Q: What does DFT-r2SCAN give for SnSr6Ge2 [#71]?
A: The average Sr Bader charge is 1.19 e, the average Sn Bader charge is -2.31 e and the average Ge Bader charge is -2.03 e.

Task: estimate the DFT-r2SCAN result for AuHf6Sb2 [#189].
Answer: average Hf Bader charge 1.04 e, average Au Bader charge -2.49 e and average Sb Bader charge -1.87 e

Task: estimate the r²SCAN+rVV10 result for IrLa3Sb [#62].
Answer: average La Bader charge 1.29 e, average Ir Bader charge -2.14 e and average Sb Bader charge -1.72 e

Q: What does r²SCAN+rVV10 give for VTi2S6 [#2]?
A: The average Ti Bader charge is 1.83 e, the average V Bader charge is 1.60 e and the average S Bader charge is -0.88 e.

Task: estimate the DFT-r2SCAN result for SnPt9Mg2 [#123].
Answer: average Mg Bader charge 1.66 e, average Pt Bader charge -0.51 e and average Sn Bader charge 1.23 e

Task: estimate the DFT-r2SCAN result for GaNbSi [#63].
Answer: average Nb Bader charge 0.85 e, average Ga Bader charge -0.21 e and average Si Bader charge -0.64 e

Q: What does DFT-r2SCAN give for Rh6B2P [#12]?
A: The average Rh Bader charge is -0.10 e, the average B Bader charge is 0.19 e and the average P Bader charge is 0.24 e.

Task: estimate the r²SCAN+rVV10 result for C13H9Cu2N3O4 [#7].
Answer: average Cu Bader charge 0.72 e, average C Bader charge 0.47 e, average O Bader charge -1.25 e, average N Bader charge -1.38 e and average H Bader charge 0.17 e

Task: estimate the r²SCAN+rVV10 result for C10H11N3O2 [#2].
Answer: average C Bader charge 0.23 e, average H Bader charge 0.09 e, average O Bader charge -0.52 e and average N Bader charge -0.77 e

Task: estimate the r²SCAN+rVV10 result for InCa2SbAs [#11].
Answer: average Ca Bader charge 1.40 e, average In Bader charge 0.01 e, average Sb Bader charge -1.04 e and average As Bader charge -1.78 e

Q: What does DFT-r2SCAN give for zinc carbonate [#62]?
A: The average Zn Bader charge is 1.47 e, the average C Bader charge is 2.38 e and the average O Bader charge is -1.28 e.

Task: estimate the DFT-r2SCAN result for Ba4In6O13 [Iba2].
Answer: average Ba Bader charge 1.56 e, average In Bader charge 1.87 e and average O Bader charge -1.35 e

Task: estimate the DFT-r2SCAN result for BeCaNaF5 [#15].
Answer: average Na Bader charge 0.92 e, average Ca Bader charge 1.68 e, average Be Bader charge 1.78 e and average F Bader charge -0.88 e

Task: estimate the DFT-r2SCAN result for ZrBeLi6F12 [#141].
Answer: average Li Bader charge 0.92 e, average Be Bader charge 1.78 e, average Zr Bader charge 2.89 e and average F Bader charge -0.85 e

Task: estimate the r²SCAN+rVV10 result for Y2Te5O13 [#2].
Answer: average Y Bader charge 2.31 e, average Te Bader charge 2.41 e and average O Bader charge -1.28 e

Q: What does DFT-r2SCAN give for CrAgGeS3 [#63]?
A: The average Ag Bader charge is 0.34 e, the average Cr Bader charge is 1.41 e, the average Ge Bader charge is 0.88 e and the average S Bader charge is -0.88 e.